SiF3CH3(ads) → CH3(ads) + SiF3(ads) on C54-phase TiSi2(111) with Si termination / RPBE//rev-vdW-DF2 (remark: not checked against measurements) / reaction energy (each species adsorbed separately): 0.43 eV
amorphous oxide of In and Zn in the atomic ratio 1:1, O atom (bonded to 3 In and 1 Zn; 3.65 Å from the defect) at an O vacancy (charge +2; the missing O was bonded to 4 In; nearest metals In at 2.1 Å, In at 2.3 Å, In at 2.6 Å, In at 2.7 Å and Zn at 3.0 Å) / HSE06 on r²SCAN geometries (remark: such values missed their lab check; a learned potential made the glass; includes a lasting rearrangement of the glass; the sign means little, as η is near 1) / quadrupole coupling C_Q of ¹⁷O: -2.42 MHz